Crystal	Functional	Remark	Distance to the nearest W atom (at the step's foot) [Å]	Bader charge (at the step's foot) [e]	Magnitude of its Hirshfeld spin moment (at the step's foot) [μB]
Zr monomer at a close-packed step on W(110)	r²SCAN+rVV10	the slab's magnetism may be an artefact	2.73	1.04	0.01